With r²SCAN+SOC, we obtain for Ta2Nb2CN3 (space group P3m1, no. 156) a volume of 11.0 Å³ per atom.